Hg3Cd2ZnS3Te3 [#8], (001) plane strained biaxially by -0.5% by r²SCAN => largest Te–ligand distance in the first coordination shell 2.827 Å, out-of-plane strain normal to (001) 0.402 %
HfSeTe [C2/m], -1.5% uniaxial strain along [010] by PBE+D3(BJ) => largest Te–ligand distance in the first coordination shell 2.887 Å, average lateral strain 0.263 %